DFT results

[DFT-PBEsol] orthorhombic TiCo₅ (#65): DOS within ~0.4 eV of EF = 1.092 states/eV per atom, spin polarization around the Fermi energy = -35.99 %, maximum spin magnetic moment on a single atom = 1.351 μ_B